Calculated properties

r2SCAN+rVV10 gives Zn_4 on F-terminated TiN(111), F filling every site of the next N layer (lowest-energy structure lying parallel to the surface) (remark: an idealized termination) a shortest Zn-Zn distance within the cluster of 2.62 Å, a shortest distance to a surface F atom of 3.21 Å, a net Bader charge on the cluster of 0.13 e, a net Hirshfeld spin moment on the cluster of 0.0 μB and an adhesion energy against the free cluster frozen in this shape (positive if bound) of 0.55 eV.